DFT results

Pt₃RhCa₂ in R-3m, neutral Rh monovacancy, 24-atom cell, from the pure elements by r²SCAN -> formation energy 1.51 eV
Ag₂AuMg₃ in P4/mmm by optB86b-vdW (remark: doubtful: it includes the strain energy of another functional's geometry) -> formation energy -0.38 eV per atom
Y3Pd2Sn3 in P31m by HSE -> density of states within about 0.4 eV of the Fermi level 0.399 states/eV per atom
Al₂AgTi in P4mm, neutral Ag monovacancy, 32-atom cell, from the pure elements by GGA-PBEsol -> formation energy 1.04 eV
PdTe in R3m by HSE -> density of states within about 0.4 eV of the Fermi level 0.358 states/eV per atom
Co₂Fe₉Mn in P4/mmm by r²SCAN -> lattice constant a 4.041 Å, lattice constant c 8.667 Å
HgCd₂MgTe₄ in I-42m, Al on the Hg site, 1 in 4 by LDA (remark: doubtful: it includes the strain energy of another functional's geometry) -> substitution energy 0.29 eV
ZnAuPd₂, (110) surface slab, about 9 Å thick, with Mg for the outermost Au by r²SCAN -> density of states within about 0.2 eV of the Fermi level 0.349 states/eV per atom
Li4SeO5 in C2/c, (001) surface, 7.8 Å film by HSE -> calculated smallest direct gap 5.030 eV
Ti₃SiCN in P-3m1, Ge on the C site, 1 in 8 by HSE (remark: doubtful: it includes the strain energy of another functional's geometry) -> substitution energy 4.92 eV
BaSi₂ in P4₃32 by PET-OMat-S (machine-learned potential) -> formation energy -0.30 eV per atom; vs experiment: BaSi2 (Pnma): formation enthalpy = -36.6 kcal/mol (298 K)
Co(11-20) slab in P6/mmm, 9.7 Å film by HSE -> magnetic moment 1.93 μB per atom
Mg3Y2Au4 in P-3m1, (10-10) surface, 8.2 Å film by r²SCAN (remark: doubtful: the cells may differ in a second way, such as a distortion that only some of them made, so their differences needn't come from the stated change) -> density of states within about 0.2 eV of the Fermi level 0.561 states/eV per atom
In₃Pt₂ in P-3m1, Ge on the Pt site, 1 in 12 by optB88-vdW -> density of states within about 0.4 eV of the Fermi level 0.318 states/eV per atom
CoIrTiSc in F-43m, Nb on the Ti site, 1 in 8 by GGA-PBEsol -> substitution energy 0.95 eV
Ga₃AlAu₂Ti₂ in Fmmm by RPA@r2SCAN -> energy of mixing from TiAuAl2 and TiAuGa2 in the P4/mmm structure 12.24 meV/atom